Simulation summary

r2SCAN+rVV10 gives tetragonal MgCd4Te5 (No. 119) (temperature: 300 K) an intragrain lattice thermal conductivity along a for a grain size of 100 nm of 2.0 W m-1 K-1, an intragrain lattice thermal conductivity along b for a grain size of 100 nm of 2.0 W m-1 K-1 and an intragranular κ_lat along the c axis (grain size 100 nm) of 1.3 W m-1 K-1.

r2SCAN+U predicts that monoclinic Ca6Ni5O15 (No. 4) (temperature: 600 K) has an intragrain lattice thermal conductivity along a for a grain size of 100 nm of 2.2 W m-1 K-1, an intragrain lattice thermal conductivity along b for a grain size of 100 nm of 1.4 W m-1 K-1 and an intragranular κ_lat along the c axis (grain size 100 nm) of 2.6 W m-1 K-1.

r2SCAN gives rhombohedral Mg2MnAl3S8 (No. 166) (temperature: 300 K) (remark: metallic, and in good metals electrons carry most of the heat; the lattice part leaves out scattering by electrons, so may be too high) an intragrain lattice thermal conductivity along a for a grain size of 100 nm of 4.1 W m-1 K-1, an intragrain lattice thermal conductivity along b for a grain size of 100 nm of 4.1 W m-1 K-1 and an intragranular κ_lat along the c axis (grain size 100 nm) of 3.7 W m-1 K-1.

r2SCAN predicts that rhombohedral LuSF (No. 166) (temperature: 300 K) has an intragrain lattice thermal conductivity along a for a grain size of 100 nm of 4.0 W m-1 K-1, an intragrain lattice thermal conductivity along b for a grain size of 100 nm of 4.0 W m-1 K-1 and an intragranular κ_lat along the c axis (grain size 100 nm) of 3.4 W m-1 K-1.

r2SCAN gives Mg2Si2AsP3 (C2) (at 600 K) an intragrain lattice thermal conductivity along a for a grain size of 100 nm of 4.7 W m-1 K-1, an intragrain lattice thermal conductivity along b for a grain size of 100 nm of 4.7 W m-1 K-1 and an intragranular κ_lat along the c axis (grain size 100 nm) of 5.2 W m-1 K-1.

r2SCAN gives orthorhombic Tb3GaO6 (No. 36) (temperature: 600 K) an intragrain lattice thermal conductivity along a for a grain size of 100 nm of 2.1 W m-1 K-1, an intragrain lattice thermal conductivity along b for a grain size of 100 nm of 2.0 W m-1 K-1 and an intragranular κ_lat along the c axis (grain size 100 nm) of 2.7 W m-1 K-1.

r2SCAN+rVV10 predicts that orthorhombic GaSnON (No. 29) (temperature: 600 K) has an intragrain lattice thermal conductivity along a for a grain size of 100 nm of 6.5 W m-1 K-1, an intragrain lattice thermal conductivity along b for a grain size of 100 nm of 0.76 W m-1 K-1 and an intragranular κ_lat along the c axis (grain size 100 nm) of 8.1 W m-1 K-1.

r2SCAN+rVV10 predicts that hexagonal CmHBr2 (No. 194) (temperature: 600 K) has an intragrain lattice thermal conductivity along a for a grain size of 100 nm of 3.6 W m-1 K-1, an intragrain lattice thermal conductivity along b for a grain size of 100 nm of 3.6 W m-1 K-1 and an intragranular κ_lat along the c axis (grain size 100 nm) of 0.35 W m-1 K-1.

r2SCAN predicts that orthorhombic indium tellurate (No. 58) (temperature: 600 K) has an intragrain lattice thermal conductivity along a for a grain size of 100 nm of 2.5 W m-1 K-1, an intragrain lattice thermal conductivity along b for a grain size of 100 nm of 5.2 W m-1 K-1 and an intragranular κ_lat along the c axis (grain size 100 nm) of 3.9 W m-1 K-1.

r2SCAN gives tetragonal MgZn3S4 (No. 121) (temperature: 300 K) an intragrain lattice thermal conductivity along a for a grain size of 100 nm of 6.4 W m-1 K-1, an intragrain lattice thermal conductivity along b for a grain size of 100 nm of 6.4 W m-1 K-1 and an intragranular κ_lat along the c axis (grain size 100 nm) of 5.8 W m-1 K-1.

r2SCAN predicts that orthorhombic Li2CdSiO4 (No. 62) (temperature: 600 K) has an intragrain lattice thermal conductivity along a for a grain size of 100 nm of 1.7 W m-1 K-1, an intragrain lattice thermal conductivity along b for a grain size of 100 nm of 3.2 W m-1 K-1 and an intragranular κ_lat along the c axis (grain size 100 nm) of 2.2 W m-1 K-1.

r2SCAN gives triclinic IrSi3As2 (No. 1) (temperature: 600 K) an intragrain lattice thermal conductivity along a for a grain size of 100 nm of 4.5 W m-1 K-1, an intragrain lattice thermal conductivity along b for a grain size of 100 nm of 5.3 W m-1 K-1 and an intragranular κ_lat along the c axis (grain size 100 nm) of 3.9 W m-1 K-1.

r2SCAN gives orthorhombic molybdic oxide (No. 33) (temperature: 600 K) an intragrain lattice thermal conductivity along a for a grain size of 100 nm of 2.3 W m-1 K-1, an intragrain lattice thermal conductivity along b for a grain size of 100 nm of 1.9 W m-1 K-1 and an intragranular κ_lat along the c axis (grain size 100 nm) of 4.2 W m-1 K-1.

r2SCAN predicts that rhombohedral Sc3RhO6 (No. 148) (temperature: 600 K) has an intragrain lattice thermal conductivity along a for a grain size of 100 nm of 5.7 W m-1 K-1, an intragrain lattice thermal conductivity along b for a grain size of 100 nm of 5.7 W m-1 K-1 and an intragranular κ_lat along the c axis (grain size 100 nm) of 5.0 W m-1 K-1.

r2SCAN+U gives monoclinic titanium(II) oxide (temperature: 600 K) an intragrain lattice thermal conductivity along a for a grain size of 100 nm of 7.0 W m-1 K-1, an intragrain lattice thermal conductivity along b for a grain size of 100 nm of 7.4 W m-1 K-1 and an intragranular κ_lat along the c axis (grain size 100 nm) of 6.1 W m-1 K-1.

r2SCAN predicts that monoclinic K2B2S7 (No. 15) (temperature: 300 K) has an intragrain lattice thermal conductivity along a for a grain size of 100 nm of 1.1 W m-1 K-1, an intragrain lattice thermal conductivity along b for a grain size of 100 nm of 0.59 W m-1 K-1 and an intragranular κ_lat along the c axis (grain size 100 nm) of 0.78 W m-1 K-1.

r2SCAN+U gives tetragonal cesium tetrafluoromanganate(II) (No. 139) (temperature: 300 K) an intragrain lattice thermal conductivity along a for a grain size of 100 nm of 1.6 W m-1 K-1, an intragrain lattice thermal conductivity along b for a grain size of 100 nm of 1.6 W m-1 K-1 and an intragranular κ_lat along the c axis (grain size 100 nm) of 0.78 W m-1 K-1.

r2SCAN+rVV10 predicts that monoclinic ZnIn2Se2S2 (No. 5) (temperature: 600 K) has an intragrain lattice thermal conductivity along a for a grain size of 100 nm of 2.0 W m-1 K-1, an intragrain lattice thermal conductivity along b for a grain size of 100 nm of 1.8 W m-1 K-1 and an intragranular κ_lat along the c axis (grain size 100 nm) of 1.8 W m-1 K-1.

r2SCAN gives orthorhombic CuMnSnS4 (No. 74) (temperature: 600 K) (remark: metallic, and in good metals electrons carry most of the heat; the lattice part leaves out scattering by electrons, so may be too high) an intragrain lattice thermal conductivity along a for a grain size of 100 nm of 1.6 W m-1 K-1, an intragrain lattice thermal conductivity along b for a grain size of 100 nm of 2.0 W m-1 K-1 and an intragranular κ_lat along the c axis (grain size 100 nm) of 1.7 W m-1 K-1.

r2SCAN+U gives trigonal CrTiAsO6 (No. 163) (temperature: 600 K) an intragrain lattice thermal conductivity along a for a grain size of 100 nm of 5.0 W m-1 K-1, an intragrain lattice thermal conductivity along b for a grain size of 100 nm of 5.0 W m-1 K-1 and an intragranular κ_lat along the c axis (grain size 100 nm) of 4.5 W m-1 K-1.

r2SCAN+rVV10 predicts that monoclinic cupric bromide (No. 12) (temperature: 300 K) has an intragrain lattice thermal conductivity along a for a grain size of 100 nm of 0.80 W m-1 K-1, an intragrain lattice thermal conductivity along b for a grain size of 100 nm of 5.3 W m-1 K-1 and an intragranular κ_lat along the c axis (grain size 100 nm) of 0.42 W m-1 K-1.

r2SCAN gives rhombohedral barium cyanate (No. 167) (temperature: 600 K) an intragrain lattice thermal conductivity along a for a grain size of 100 nm of 0.94 W m-1 K-1, an intragrain lattice thermal conductivity along b for a grain size of 100 nm of 0.94 W m-1 K-1 and an intragranular κ_lat along the c axis (grain size 100 nm) of 0.61 W m-1 K-1.

r2SCAN predicts that triclinic tetrasodium orthosilicate (No. 2) (temperature: 300 K) has an intragrain lattice thermal conductivity along a for a grain size of 100 nm of 2.5 W m-1 K-1, an intragrain lattice thermal conductivity along b for a grain size of 100 nm of 2.4 W m-1 K-1 and an intragranular κ_lat along the c axis (grain size 100 nm) of 2.5 W m-1 K-1.

r2SCAN+U predicts that CaFe2O4 (Cmcm) (at 300 K) has an intragrain lattice thermal conductivity along a for a grain size of 100 nm of 5.9 W m-1 K-1, an intragrain lattice thermal conductivity along b for a grain size of 100 nm of 4.1 W m-1 K-1 and an intragranular κ_lat along the c axis (grain size 100 nm) of 4.0 W m-1 K-1.

r2SCAN+U gives brownmillerite-type Ca2MnGaO5 (No. 62) (temperature: 600 K) an intragrain lattice thermal conductivity along a for a grain size of 100 nm of 2.3 W m-1 K-1, an intragrain lattice thermal conductivity along b for a grain size of 100 nm of 1.9 W m-1 K-1 and an intragranular κ_lat along the c axis (grain size 100 nm) of 2.3 W m-1 K-1.

r2SCAN gives monoclinic CaZnSiO4·H2O (No. 9) (temperature: 600 K) an intragrain lattice thermal conductivity along a for a grain size of 100 nm of 2.2 W m-1 K-1, an intragrain lattice thermal conductivity along b for a grain size of 100 nm of 1.8 W m-1 K-1 and an intragranular κ_lat along the c axis (grain size 100 nm) of 2.3 W m-1 K-1.

r2SCAN+rVV10 predicts that monoclinic SbAs2P (No. 6) (temperature: 600 K) (remark: metallic, and in good metals electrons carry most of the heat; the lattice part leaves out scattering by electrons, so may be too high) has an intragrain lattice thermal conductivity along a for a grain size of 100 nm of 0.79 W m-1 K-1, an intragrain lattice thermal conductivity along b for a grain size of 100 nm of 5.0 W m-1 K-1 and an intragranular κ_lat along the c axis (grain size 100 nm) of 1.4 W m-1 K-1.

r2SCAN gives monoclinic La2YScS6 (No. 14) (temperature: 300 K) an intragrain lattice thermal conductivity along a for a grain size of 100 nm of 1.2 W m-1 K-1, an intragrain lattice thermal conductivity along b for a grain size of 100 nm of 1.3 W m-1 K-1 and an intragranular κ_lat along the c axis (grain size 100 nm) of 1.2 W m-1 K-1.

r2SCAN gives Ca2CuCoN2 (Pmmm) (at 300 K) an intragrain lattice thermal conductivity along a for a grain size of 100 nm of 22 W m-1 K-1, an intragrain lattice thermal conductivity along b for a grain size of 100 nm of 15 W m-1 K-1 and an intragranular κ_lat along the c axis (grain size 100 nm) of 3.9 W m-1 K-1.

r2SCAN gives tetragonal Ga2SiS (No. 122) (temperature: 300 K) an intragrain lattice thermal conductivity along a for a grain size of 100 nm of 5.5 W m-1 K-1, an intragrain lattice thermal conductivity along b for a grain size of 100 nm of 5.5 W m-1 K-1 and an intragranular κ_lat along the c axis (grain size 100 nm) of 5.3 W m-1 K-1.

r2SCAN predicts that Au3AsS3 (R3c) (at 600 K) has an intragrain lattice thermal conductivity along a for a grain size of 100 nm of 0.38 W m-1 K-1, an intragrain lattice thermal conductivity along b for a grain size of 100 nm of 0.38 W m-1 K-1 and an intragranular κ_lat along the c axis (grain size 100 nm) of 0.43 W m-1 K-1.

r2SCAN+rVV10 predicts that monoclinic YAlSe3 (No. 6) (temperature: 300 K) has an intragrain lattice thermal conductivity along a for a grain size of 100 nm of 0.54 W m-1 K-1, an intragrain lattice thermal conductivity along b for a grain size of 100 nm of 2.8 W m-1 K-1 and an intragranular κ_lat along the c axis (grain size 100 nm) of 0.68 W m-1 K-1.